Simulation summary

TASK on r²SCAN geometries run on ZnO (space group P63mc) with 2.08% Nb occupancy of the Zn sites (8.8×10²⁰ Nb atoms per cm³), periodic array of neutral dopants, at the undoped r2SCAN lattice, site symmetry m, no spin-orbit coupling (remark: not checked against measurements; another form is close in energy, and other methods may prefer it; dopant states pin the Fermi level, so the carrier count is an estimate) finished: total spin moment per impurity = 1.44 Bohr magnetons, magnetic moment of the niobium atom = 1.14 Bohr magnetons, magnetization on the sites adjacent to Nb = -0.02 Bohr magnetons
TASK on r²SCAN geometries run on 4H-SiC (P63mc) with In on 6.25% of the Si sites (3.0×10²¹ cm⁻³), periodic array of neutral dopants, site beside 4 C (hexagonal), at the undoped r2SCAN lattice, site symmetry 3m, no spin-orbit coupling (remark: not checked against measurements; another form is close in energy, and other methods may prefer it; its carriers are neither clearly free nor bound) finished: total spin moment per impurity = 0.57 Bohr magnetons, magnetic moment of the indium atom = 0.07 Bohr magnetons, magnetization on the sites adjacent to In = 0.30 Bohr magnetons
LAK on r²SCAN geometries run on N-doped SiGe (F-43m, 6.25% of Ge sites substituted, 1.5×10²¹ cm⁻³), ordered alloy, neutral dopants in a periodic supercell, undoped r2SCAN lattice parameters, 3m site symmetry, without SOC (remark: not checked against measurements; another form is close in energy, and other methods may prefer it) finished: total spin moment per impurity = 1 Bohr magnetons, magnetic moment of the nitrogen atom = 0.07 Bohr magnetons, magnetization on the sites adjacent to N = 0.27 Bohr magnetons
HSE06 on r²SCAN geometries run on β-Ga₂O₃ (C2/m) with 8.33% Mo occupancy of the Ga sublattice (N_Mo = 3.2×10²¹ cm⁻³), neutral dopant in a periodic supercell, site coordinated by 6 O, undoped r2SCAN lattice parameters, without SOC (remark: not checked against measurements) finished: total spin moment per impurity = 3 Bohr magnetons, magnetic moment of the molybdenum atom = 2.55 Bohr magnetons, magnetization on the sites adjacent to Mo = 0.09 Bohr magnetons
LAK on r²SCAN geometries run on In-doped 3C-SiC (F-43m) with 3.7% of the Si sites substituted (1.8×10²¹ cm⁻³), periodically repeated neutral dopants, lattice constants fixed at the undoped r2SCAN values, no SOC (remark: not checked against measurements; its carriers are neither clearly free nor bound) finished: total spin moment per impurity = 0.94 Bohr magnetons, magnetic moment of the indium atom = 0.10 Bohr magnetons, magnetization on the sites adjacent to In = 0.32 Bohr magnetons
TASK on r²SCAN geometries run on Nb-substituted SnO₂ (P42/mnm, 3.12% of the Sn sublattice, dopant concentration 8.6×10²⁰ cm⁻³), periodically repeated neutral dopants, lattice constants fixed at the undoped r2SCAN values, no SOC (remark: not checked against measurements; dopant states pin the Fermi level, so the carrier count is an estimate) finished: total spin moment per impurity = 0.87 Bohr magnetons, magnetic moment of the niobium atom = 0.68 Bohr magnetons, magnetization on the sites adjacent to Nb = -0.13 Bohr magnetons
LAK on r²SCAN geometries run on hexagonal GaN (P63mc) with Si substituting for 2.78% of the N atoms (1.2×10²¹ cm⁻³), periodically repeated neutral dopants, lattice constants fixed at the undoped r2SCAN values, no SOC (remark: not checked against measurements) finished: total spin moment per impurity = 1 Bohr magnetons, magnetic moment of the silicon atom = 0.19 Bohr magnetons, magnetization on the sites adjacent to Si = 0.16 Bohr magnetons
LAK on r²SCAN geometries run on Mo-substituted SnO₂ (P42/mnm, 3.12% of the Sn sublattice, dopant concentration 8.6×10²⁰ cm⁻³), periodically repeated neutral dopants, lattice constants fixed at the undoped r2SCAN values, no SOC (remark: not checked against measurements) finished: total spin moment per impurity = 1.98 Bohr magnetons, magnetic moment of the molybdenum atom = 1.69 Bohr magnetons, magnetization on the sites adjacent to Mo = 0.02 Bohr magnetons
r²SCAN on r²SCAN+rVV10 geometries run on 2H-MoTe₂ (P63/mmc) with a substitutional P_Te density of 5.4×10²⁰ cm⁻³ (2.08% of the Te sublattice), layered crystal in bulk form, neutral dopant superlattice, r2SCAN+rVV10 cell parameters of the undoped host, SOC excluded (remark: not checked against measurements; its carriers are neither clearly free nor bound) finished: total spin moment per impurity = 0.94 Bohr magnetons, magnetic moment of the phosphorus atom = 0.16 Bohr magnetons, magnetization on the sites adjacent to P = 0.19 Bohr magnetons
LAK on r²SCAN geometries run on SiGe (F-43m) with N on 3.12% of the Ge sites (7.3×10²⁰ cm⁻³), ordered alloy, periodic array of neutral dopants, at the undoped r2SCAN lattice, site symmetry 3m, no spin-orbit coupling (remark: not checked against measurements) finished: total spin moment per impurity = 1 Bohr magnetons, magnetic moment of the nitrogen atom = 0.06 Bohr magnetons, magnetization on the sites adjacent to N = 0.27 Bohr magnetons
r²SCAN on r²SCAN+rVV10 geometries run on 2H-WS₂ (P63/mmc) with a substitutional Br_S density of 5.7×10²⁰ cm⁻³ (1.56% of the S sublattice), layered crystal in bulk form, neutral dopant superlattice, r2SCAN+rVV10 cell parameters of the undoped host, SOC excluded (remark: not checked against measurements) finished: total spin moment per impurity = 0.15 Bohr magnetons, magnetic moment of the bromine atom = 0.01 Bohr magnetons, magnetization on the sites adjacent to Br = 0.08 Bohr magnetons
HSE06 on r²SCAN+rVV10 geometries run on 2H-MoTe2 (P63/mmc) with Ta on 12.5% of the Mo sites (1.6×10²¹ cm⁻³), bulk layered crystal, periodic array of neutral dopants, at the undoped r2SCAN+rVV10 lattice, no spin-orbit coupling (remark: not checked against measurements) finished: total spin moment per impurity = 0.33 Bohr magnetons, magnetic moment of the tantalum atom = 0.04 Bohr magnetons, magnetization on the sites adjacent to Ta = 0.00 Bohr magnetons
TASK on r²SCAN geometries run on SiGe (F-43m) at a substitutional N doping level of 3.7×10²⁰ cm⁻³ (Ge-site dopant fraction x = 1.56%), ordered alloy, neutral dopants in a periodic supercell, undoped r2SCAN lattice parameters, 3m site symmetry, without SOC (remark: not checked against measurements) finished: total spin moment per impurity = 1 Bohr magnetons, magnetic moment of the nitrogen atom = 0.05 Bohr magnetons, magnetization on the sites adjacent to N = 0.29 Bohr magnetons
TASK on r²SCAN+rVV10 geometries run on 2H-WS₂ (P63/mmc) with a substitutional Br_S density of 7.7×10²⁰ cm⁻³ (2.08% of the S sublattice), layered crystal in bulk form, neutral dopant superlattice, r2SCAN+rVV10 cell parameters of the undoped host, SOC excluded (remark: not checked against measurements; its carriers are neither clearly free nor bound) finished: total spin moment per impurity = 0.67 Bohr magnetons, magnetic moment of the bromine atom = 0.03 Bohr magnetons, magnetization on the sites adjacent to Br = 0.47 Bohr magnetons
TASK on r²SCAN geometries run on InP (F-43m) at a substitutional Ge doping level of 3.1×10²⁰ cm⁻³ (In-site dopant fraction x = 1.56%), periodic impurity array (q = 0), undoped r2SCAN+rVV10 latt. params., w/o SOC (remark: not checked against measurements; its carriers are neither clearly free nor bound) finished: total spin moment per impurity = 0.69 Bohr magnetons, magnetic moment of the germanium atom = 0.14 Bohr magnetons, magnetization on the sites adjacent to Ge = 0.20 Bohr magnetons
LAK on r²SCAN geometries run on rhombohedral InGaZnO₄ (R3m) with Ti substituting for 25% of the In (3.1×10²¹ dopants per cm³), non-SOC calculation, crystal with distinct Ga and Zn layers, ordered array of charge-neutral dopants, undoped lattice constants from r2SCAN (remark: not checked against measurements; dopant states pin the Fermi level, so the carrier count is an estimate) finished: total spin moment per impurity = 0.84 Bohr magnetons, magnetic moment of the titanium atom = 0.75 Bohr magnetons, magnetization on the sites adjacent to Ti = -0.03 Bohr magnetons
r²SCAN run on InGaZnO4 (R3m) with Ti on 25% of the Ga sites (3.1×10²¹ cm⁻³), crystal with Ga and Zn in separate layers, periodic array of neutral dopants, at the undoped r2SCAN lattice, no spin-orbit coupling (remark: not checked against measurements; dopant states pin the Fermi level, so the carrier count is an estimate) finished: total spin moment per impurity = 0.32 Bohr magnetons, magnetic moment of the titanium atom = 0.28 Bohr magnetons, magnetization on the sites adjacent to Ti = -0.02 Bohr magnetons
HSE06 on r²SCAN geometries run on β-Ga₂O₃ (C2/m) with 4.17% Ce occupancy of the Ga sublattice (N_Ce = 1.6×10²¹ cm⁻³), ordered neutral dopants, site CN = 6 (O neighbors), undoped-host lattice (r2SCAN), site sym. m, w/o SOC (remark: not checked against measurements) finished: total spin moment per impurity = 1 Bohr magnetons, magnetic moment of the cerium atom = 0.93 Bohr magnetons, magnetization on the sites adjacent to Ce = -0.02 Bohr magnetons
TASK on r²SCAN geometries run on InGaZnO4 (R3m) with Ti on 25% of the Zn sites (3.1×10²¹ cm⁻³), crystal with Ga and Zn in separate layers, periodic array of neutral dopants, at the undoped r2SCAN lattice, no spin-orbit coupling (remark: not checked against measurements; dopant states pin the Fermi level, so the carrier count is an estimate) finished: total spin moment per impurity = 1.23 Bohr magnetons, magnetic moment of the titanium atom = 1.13 Bohr magnetons, magnetization on the sites adjacent to Ti = -0.14 Bohr magnetons
TASK on r²SCAN geometries run on β-Ga2O3 (C2/m) with Nb on 8.33% of the Ga sites (3.2×10²¹ cm⁻³), periodic array of neutral dopants, site beside 6 O, at the undoped r2SCAN lattice, site symmetry m, no spin-orbit coupling (remark: not checked against measurements; dopant states pin the Fermi level, so the carrier count is an estimate) finished: total spin moment per impurity = 1.96 Bohr magnetons, magnetic moment of the niobium atom = 1.56 Bohr magnetons, magnetization on the sites adjacent to Nb = -0.07 Bohr magnetons
TASK on r²SCAN geometries run on β-Ga₂O₃ (C2/m) with 4.17% Mo occupancy of the Ga sublattice (N_Mo = 1.6×10²¹ cm⁻³), neutral dopant in a periodic supercell, site coordinated by 6 O, undoped r2SCAN lattice parameters, without SOC (remark: not checked against measurements) finished: total spin moment per impurity = 3 Bohr magnetons, magnetic moment of the molybdenum atom = 2.64 Bohr magnetons, magnetization on the sites adjacent to Mo = -0.02 Bohr magnetons
r²SCAN run on 3C-SiC (F-43m) with In on 3.12% of the Si sites (1.5×10²¹ cm⁻³), periodic array of neutral dopants, at the undoped r2SCAN lattice, no spin-orbit coupling (remark: not checked against measurements; its carriers are neither clearly free nor bound) finished: total spin moment per impurity = 0.71 Bohr magnetons, magnetic moment of the indium atom = 0.04 Bohr magnetons, magnetization on the sites adjacent to In = 0.18 Bohr magnetons
TASK on r²SCAN geometries run on Al-doped 3C-SiC (F-43m) with 6.25% of the C sites substituted (3.0×10²¹ cm⁻³), periodically repeated neutral dopants, lattice constants fixed at the undoped r2SCAN values, no SOC (remark: not checked against measurements; its carriers are neither clearly free nor bound) finished: total spin moment per impurity = 0.93 Bohr magnetons, magnetic moment of the aluminum atom = 0.14 Bohr magnetons, magnetization on the sites adjacent to Al = 0.17 Bohr magnetons
LAK on r²SCAN geometries run on β-Ga2O3 (C2/m) with W on 4.17% of the Ga sites (1.6×10²¹ cm⁻³), periodic array of neutral dopants, site beside 6 O, at the undoped r2SCAN lattice, site symmetry m, no spin-orbit coupling (remark: not checked against measurements; dopant states pin the Fermi level, so the carrier count is an estimate) finished: total spin moment per impurity = 2.92 Bohr magnetons, magnetic moment of the tungsten atom = 2.26 Bohr magnetons, magnetization on the sites adjacent to W = 0.12 Bohr magnetons